DFT results

Calculations on tin(II) telluride (SnTe) (P6_3/mmc) with r²SCAN with spin-orbit coupling yield a r²SCAN bandgap Eg with SOC of 0.00 eV and a topological gap Δ_topo at the r2SCAN level of 0.00 eV.
With r²SCAN, we obtain for Tl4SnTe2Se (I4cm) a heat of formation of -0.37 eV per atom.
With r²SCAN, we obtain for YRhC2 (Amm2) a net magnetic moment μ of 0.00 μB/atom.
Calculations on ZrSeS (P3m1) with HSE06+D3 yield a calculated Eg^dir of 1.92 eV, a calculated density of 4.95 g cm⁻³ and a formation energy with respect to competing phases of 1 meV per atom.